DFT-r2SCAN run on Cu2MgAlS4 (space group I-42m) finished: real part ε1 of the complex permittivity for 633 nm light = 3.3, imaginary permittivity ε″ at 633 nm = 1.4
DFT-r2SCAN run on FeIr8 (space group I4/mmm) finished: real part ε1 of the complex permittivity for 633 nm light = -22, imaginary permittivity ε″ at 633 nm = 40
DFT-r2SCAN run on SrPd4Pt2 (space group I4/mmm) finished: real part ε1 of the complex permittivity for 633 nm light = -5.3, imaginary permittivity ε″ at 633 nm = 16
DFT-r2SCAN run on Sc3NS2 (space group P-3m1) finished: real part ε1 of the complex permittivity for 633 nm light = -1.6, imaginary permittivity ε″ at 633 nm = 2.0
DFT-r2SCAN run on La6Sn3N2 (space group I4/mmm) finished: real part ε1 of the complex permittivity for 633 nm light = 6.3, imaginary permittivity ε″ at 633 nm = 12
DFT-r2SCAN run on Pd5Au6 (space group Cmmm) finished: real part ε1 of the complex permittivity for 633 nm light = -6.8, imaginary permittivity ε″ at 633 nm = 16
DFT-r2SCAN run on LaMnCo2 (space group R-3m) finished: real part ε1 of the complex permittivity for 633 nm light = -3.1, imaginary permittivity ε″ at 633 nm = 18
DFT-r2SCAN run on SrCuGa3 (space group Cmcm) finished: real part ε1 of the complex permittivity for 633 nm light = -12, imaginary permittivity ε″ at 633 nm = 16
DFT-r2SCAN run on Ag3Mg4F12 (space group Im-3) finished: real part ε1 of the complex permittivity for 633 nm light = 2.6, imaginary permittivity ε″ at 633 nm = 0.00
DFT-r2SCAN run on SrCaNi4Ge2 (space group P-6m2) finished: real part ε1 of the complex permittivity for 633 nm light = -1.7, imaginary permittivity ε″ at 633 nm = 9.8
DFT-r2SCAN run on MgPd2In (space group Fm-3m) finished: real part ε1 of the complex permittivity for 633 nm light = -8.2, imaginary permittivity ε″ at 633 nm = 3.6
DFT-r2SCAN run on Nb2WCo9 (space group P4/mmm) finished: real part ε1 of the complex permittivity for 633 nm light = 12, imaginary permittivity ε″ at 633 nm = 54
DFT-r2SCAN run on Ca4PdAg2 (space group R-3m) finished: real part ε1 of the complex permittivity for 633 nm light = -8.8, imaginary permittivity ε″ at 633 nm = 7.9
DFT-r2SCAN run on Ta3W2Pd (space group P4/mmm) finished: real part ε1 of the complex permittivity for 633 nm light = -3.8, imaginary permittivity ε″ at 633 nm = 34
DFT-r2SCAN run on PrPt3B (space group P4mm) finished: real part ε1 of the complex permittivity for 633 nm light = 1.5, imaginary permittivity ε″ at 633 nm = 36
DFT-r2SCAN run on ErV6Sn6 (space group P6/mmm) finished: real part ε1 of the complex permittivity for 633 nm light = 2.7, imaginary permittivity ε″ at 633 nm = 16